{"formula": "clean W(110)", "case": "bis(tert-butylimido)bis(dimethylamido)molybdenum adsorbed, 1.48 nm² of surface per supercell", "xc": "optB88-vdW//r2SCAN+rVV10", "remark": "not checked against measurements", "molecular adsorption energy (negative if bound) [eV]": -4.79}